DFT results

the reaction BH3* → BH2* + H* on Mo(110) precovered with 1.7 (CH3)3CN per nm² (1.75 nm² cell) was studied in rev-vdW-DF2 (remark: this method missed its lab check on clean surfaces' barriers; any barrier to entering the layer is left out), where its saddle-point energy with respect to the gaseous reactant equals -2.69 eV. the reaction Ru(EtCp)(dmpd)* → Ru(CH3C(CH)CHC(CH2)CH3)(EtCp)* + H* on Ru(0001) (dmpd: 2,4-dimethylpentadienyl) was studied in r2SCAN+rVV10//rev-vdW-DF2 (remark: the same calculation in rev-vdW-DF2 missed its lab check), where its saddle-point energy with respect to the gaseous reactant equals -1.58 eV. the decomposition of surface-bound AlHCl2 to surface-bound AlCl2 and hydrogen adatom on Ir(111) was studied in r2SCAN+rVV10//rev-vdW-DF2 (remark: the same calculation in rev-vdW-DF2 missed its lab check), where its saddle-point energy with respect to the gaseous reactant equals -3.40 eV. the reaction N2H4* → 2 NH2* on Rh(111) precovered with 4.0 NH per nm² (1.01 nm² cell) was studied in RPBE//rev-vdW-DF2 (remark: any barrier to entering the layer is left out), where its saddle-point energy with respect to the gaseous reactant equals 0.24 eV.